{"formula": "LiN2Pa", "sg": "I41/amd, #141", "xc": "r²SCAN", "field gradient Vzz (N) [×10²¹ V/m²]": -2.56, "field gradient's asymmetry (N)": 0.75, "quadrupole coupling size (N) [MHz]": 1.27, "highest NQR line (N) [MHz]": 1.19}